Calculated properties

Task: estimate the RPBE result for rock-salt ScSe (Fm-3m).
Answer: density of states within about 0.2 eV of the Fermi level 0.674 states/eV per atom, mean Fermi velocity 6.025 10⁵ m/s, Drude plasma energy (mean over directions) 5.684 eV and resistivity times mean free path, ρλ (mean over directions) 9.766 10⁻¹⁶ Ω m²

Task: estimate the AM05 result for hexagonal Hf2RuC (hafnium ruthenium carbide) (P63/mmc).
Answer: density of states within about 0.2 eV of the Fermi level 0.618 states/eV per atom

Q: What does r²SCAN give for tetragonal NbSiAs (P4/nmm) (+1% (001) biaxial strain)?
A: The density of states within about 0.2 eV of the Fermi level is 0.217 states/eV per atom, the Drude plasma energy (mean over directions) is 2.075 eV, the Drude plasma energy (in the basal plane) is 2.092 eV, the Drude plasma energy (along c) is 2.039 eV, the resistivity times mean free path, ρλ (mean over directions) is 53.03 10⁻¹⁶ Ω m² and the resistivity times mean free path, ρλ (in the basal plane) is 50.29 10⁻¹⁶ Ω m².

Task: estimate the PBEsol+SOC result for L10 PtZn.
Answer: density of states within about 0.2 eV of the Fermi level 0.220 states/eV per atom and mean Fermi velocity 10.84 10⁵ m/s